According to PBE0-D4//rev-vdW-DF2, solid V(C11H16N)2 (C11H16N has SMILES CN1CCC(c2ccc[cH-]2)CC1) (molecular crystal, space group P-1, Z = 2 in the primitive cell) (remark: the same calculation in rev-vdW-DF2 missed its lab check on differences between like compounds) has a static-lattice sublimation energy of 130.0 kJ/mol, a ΔH_sub(298 K) estimated as ΔE_static − 2RT of 125.0 kJ/mol and a van der Waals (D4) contribution to the static-lattice sublimation energy of 145.2 kJ/mol.
At the PBE0-D4//rev-vdW-DF2 level, solid Ru(C20H28) (C20H28 has SMILES CC(C)(C)C([c-]1cccc1)C([c-]1cccc1)C(C)(C)C) (8-formula-unit primitive cell of the Pbca molecular solid) (remark: the same calculation in rev-vdW-DF2 missed its lab check on differences between like compounds) shows a static-lattice sublimation energy of 106.8 kJ/mol, a ΔH_sub(298 K) estimated as ΔE_static − 2RT of 101.9 kJ/mol and a van der Waals (D4) contribution to the static-lattice sublimation energy of 119.6 kJ/mol.
According to rev-vdW-DF2, solid Co2(C11H28Si4)(CO)6 (C11H28Si4 has SMILES C#C[Si]([Si](C)(C)C)([Si](C)(C)C)[Si](C)(C)C) (8-formula-unit primitive cell of the Pbca molecular solid) (remark: this method missed its lab check on differences between like compounds; this functional's sublimation energies depend on the pseudopotentials) has a static-lattice sublimation energy of 124.2 kJ/mol, a ΔH_sub(298 K) estimated as ΔE_static − 2RT of 119.2 kJ/mol, an intermolecular cohesive energy (molecules fixed in their crystal conformation) of 129.9 kJ/mol and an energy change on relaxing an isolated molecule from its crystal geometry of -5.7 kJ/mol.
At the r2SCAN+rVV10//rev-vdW-DF2 level, solid Fe2(C4H8Se2)(CO)6 (C4H8Se2 has SMILES CC(C[Se-])C[Se-]) (orthorhombic molecular crystal, Pnma (No. 62), Z = 4) (remark: the same calculation in rev-vdW-DF2 missed its lab check on differences between like compounds) shows a static-lattice sublimation energy of 115.4 kJ/mol and a solid-to-gas enthalpy change at 298 K of 110.9 kJ/mol.
According to rev-vdW-DF2, the sublimation 1/2 Al2(CH2SiMe3)4(OiPr)2(s) → AlC11H29OSi2(g) (CH2SiMe3 has SMILES C[Si](C)(C)[CH2-]) (molecular crystal, sp. gr. P-1, Z(primitive) = 2, assumed isotypic with the In analogue) (remark: this method missed its lab check on differences between like compounds; this functional's sublimation energies depend on the pseudopotentials) has a static-lattice sublimation energy of 193.7 kJ/mol and a ΔH_sub(298 K) estimated as ΔE_static − 2RT of 188.7 kJ/mol.
At the r2SCAN+rVV10//rev-vdW-DF2 level, solid Ti(OCH2tBu)2(C6H6NO)2 (C6H6NO has SMILES [O-]Cc1ccccn1) (molecular crystal, C1c1, 2 formula units per primitive cell) (remark: the same calculation in rev-vdW-DF2 missed its lab check on differences between like compounds) shows a static-lattice sublimation energy of 187.6 kJ/mol and a ΔH_sub(298 K) estimated as ΔE_static − 2RT of 182.6 kJ/mol.
At the r2SCAN+rVV10//rev-vdW-DF2 level, the sublimation Nb2(OiPr)8(OMe)2(s) → Nb2(OiPr)8(OMe)2(g) (molecular crystal, space group P-1, 1 formula unit per primitive cell, hypothetical packing copied from the Ta analogue) (remark: the same calculation in rev-vdW-DF2 missed its lab check on differences between like compounds) shows a static-lattice sublimation energy of 152.4 kJ/mol and a solid-to-gas enthalpy change at 298 K of 150.1 kJ/mol.
At the r2SCAN+rVV10//rev-vdW-DF2 level, the sublimation 1/2 Hf2(C7H17N2O)2(OEt)6(s) → HfC13H32N2O4(g) (C7H17N2O has SMILES CN(C)CC([O-])CN(C)C) (molecular crystal, SG P-1, 2 f.u./primitive cell, hypothetical packing from the Ti analog, disordered structure modeled as ordered) (remark: the same calculation in rev-vdW-DF2 missed its lab check on differences between like compounds) shows a static-lattice sublimation energy of 190.4 kJ/mol and a ΔH_sub(298 K) estimated as ΔE_static − 2RT of 185.5 kJ/mol.
At the rev-vdW-DF2 level, solid La(C12H22NO2)3 (C12H22NO2 has SMILES CCC(C=C([O-])C(C)(C)C)=NCCOC) (molecular crystal, sp. gr. P-1, Z(primitive) = 2, assumed isotypic with the Nd analogue) (remark: this method missed its lab check on differences between like compounds; this functional's sublimation energies depend on the pseudopotentials) shows a static-lattice sublimation energy of 186.7 kJ/mol, a ΔH_sub(298 K) estimated as ΔE_static − 2RT of 181.7 kJ/mol, an intermolecular cohesive energy (molecules fixed in their crystal conformation) of 200.4 kJ/mol and an energy change on relaxing an isolated molecule from its crystal geometry of -13.7 kJ/mol.
At the rev-vdW-DF2 level, the sublimation 1/2 Ga2(NHtBu)2(NMe2)4(s) → GaC8H22N3(g) (molecular crystal, sp. gr. P21/c, Z(primitive) = 2, assumed isotypic with the Al analogue) (remark: this method missed its lab check on differences between like compounds; this functional's sublimation energies depend on the pseudopotentials) shows a static-lattice sublimation energy of 162.7 kJ/mol and a ΔH_sub(298 K) estimated as ΔE_static − 2RT of 157.7 kJ/mol.